{"compound": "Ba5Al5Si", "space_group": "P-6m2", "system": "(0001) surface, ending in half a plane of Ba over BaAl", "method": "r²SCAN", "vacuum work function [eV]": 2.41}
{"compound": "LaSbO₄ (1 1 2̄) surface", "space_group": "P2₁/c", "system": "outermost layer a half layer of O, subsurface O, 2 O, a half layer of O and Sb₂O, from the bulk band edges", "method": "r²SCAN", "IP [eV]": 7.18}
{"compound": "hexagonal La₂O₃", "system": "diffusion of interstitial Si, q=0", "method": "HSE06", "migration energy barrier Em parallel to the (0 0 1) plane [eV]": 1.00}
{"compound": "Co4N", "space_group": "Pm-3m", "system": "neutral N vacancy, N-rich", "method": "r²SCAN", "energy of formation with atoms fixed at their unrelaxed positions [eV]": 0.64, "Δμ_tot [Bohr magnetons]": 0.7}
{"compound": "Sc6N5", "space_group": "C2/m", "system": "(010) surface, ending in half a plane of Sc2N over Sc2N2", "method": "r²SCAN", "directionally averaged tensile surface stress [N/m]": 0.2}
{"compound": "GdPdSb (101̄2) surface", "space_group": "P6₃mc", "system": "outermost layer a half layer of Pd, subsurface Sb", "method": "r²SCAN", "vacuum work function [eV]": 3.39}
{"compound": "La₃Ir₀.₅Ta₀.₅O₇", "space_group": "Cmcm", "system": "random mixed crystal", "method": "r²SCAN", "average sphere-integrated spin moment magnitude per Ir atom [Bohr magnetons]": 0.80}
{"compound": "Li₃PrBi₂ (011̄1) surface", "space_group": "P3̄m1", "system": "outermost layer a half layer of Li, subsurface Li and Bi", "method": "r²SCAN", "specific surface energy [J/m^2]": 0.49}
{"compound": "zinc-blende InP", "space_group": "F-43m", "system": "Si on P's site, in the growth that favours it most", "method": "r2SCAN+rVV10 with HSE06 band edges", "defect formation energy of the 0 charge state for EF at the valence band edge [eV]": 1.58, "defect formation energy of the -1 charge state for EF at the valence band edge [eV]": 1.77}
{"compound": "ZnInGaO4", "space_group": "Cmcm", "system": "Mg on Ga's site, in the growth that favours it most", "method": "r2SCAN with HSE06 band edges", "remark": "further charges may be stable", "defect formation energy with EF halfway between the VBM and CBM [eV]": 1.26}
{"compound": "Ni₂AlO₄ (1 1 1) surface", "space_group": "Fd3̄m", "system": "outermost layer a half layer of Ni, subsurface Al", "method": "r²SCAN", "directionally averaged tensile surface stress [N/m]": -1.6}
{"compound": "Cu₂InBS₄", "space_group": "I4̄", "system": "neutral vacant S site, S-rich", "method": "r²SCAN", "defect formation enthalpy ΔHf [eV]": 2.26}
{"compound": "Sc₄Te₄Se", "space_group": "C2/m", "method": "r2SCAN+rVV10", "ΔEf [eV/atom]": -1.52}
{"compound": "ordered Mg₀.₅Hg₀.₅S (3 1 3̄) surface", "space_group": "Cm", "system": "outermost layer MgHgS₂, subsurface MgHgS₂", "method": "r²SCAN", "averaged surface energy E_surf [J/m^2]": 0.40, "isotropic part of the mean tensile surface stress [N/m]": 0.1}
{"compound": "rock-salt CaO", "system": "migration of the Ca vacancy, q=-2", "method": "RPA+ on r2SCAN's orbitals", "remark": "not checked against measurements", "Em (shortest jump, 3.39 Å) [eV]": 2.19}
{"compound": "Na₂CaZrSi₂O₇F₂", "space_group": "P2₁/c", "system": "Si-site Al, site 4e at 0.35 0.62 0.83", "method": "r2SCAN with HSE06 band edges", "remark": "further charges may be stable", "acceptor ionization energy (0/-) [eV]": 1.81, "(0/-) CTL below the CBM [eV]": 4.93}
{"compound": "InTe", "space_group": "R-3m", "system": "O on Te's site, in the growth that favours it most", "method": "r2SCAN+rVV10 with HSE06 band edges", "defect formation energy of the 0 charge state for EF at the valence band edge [eV]": 1.21, "defect formation energy of the -1 charge state for EF at the valence band edge [eV]": 2.42, "defect formation energy of the -2 charge state for EF at the valence band edge [eV]": 3.30}
{"compound": "Al7BN8", "space_group": "Cm", "system": "(001) surface, ending in AlBN2 over Al2N2, from the bulk band edges", "method": "r²SCAN", "CBM depth below vacuum [eV]": 2.13}
{"compound": "rock-salt ScSe", "space_group": "Fm3̄m", "system": "dilute limit of Mn doping", "method": "r²SCAN", "remark": "it replaces Se; with a chemical potential of -3.57 eV for the replaced atom", "E_sol relative to the pure solute element [eV]": 0.43}
{"compound": "Li6Ho(BO3)3", "space_group": "P21/c", "system": "Ho on Li's site, site 4e at 0.43 0.0 0.32", "method": "HSE06", "remark": "further charges may be stable; 4f levels left out", "(2+/0) CTL above the VBM [eV]": 5.10, "(2+/0) CTL below the CBM [eV]": 1.49, "(0/2-) CTL above the VBM [eV]": 5.98, "(0/2-) CTL below the CBM [eV]": 0.61}
{"compound": "Ca₂ScSbO₆", "space_group": "P2₁/c", "system": "O-site F, site 4e at 0.16 0.03 0.26, in the growth that favours it most", "method": "r2SCAN with HSE06 band edges", "defect formation energy with EF halfway between the VBM and CBM [eV]": 0.60}
{"compound": "Ba5Pt2O9", "space_group": "P321", "method": "r²SCAN", "distance to the convex hull [meV/atom]": 0.0, "cohesive energy per atom [eV/atom]": 5.13, "crystal density [g/cm^3]": 7.58, "ΔEf with SOC [eV/atom]": -2.194}
{"compound": "BaAg₂SnSe₄", "space_group": "I222", "system": "Ba-site K", "method": "HSE06", "acceptor ionization energy (0/-) [eV]": 0.03, "(0/-) CTL below the CBM [eV]": 0.83}
{"compound": "Cu3VSe4", "space_group": "P-43m", "system": "(111) surface, ending in 3 Cu over Se, from the bulk band edges", "method": "HSE06", "CBM depth below vacuum [eV]": 4.73}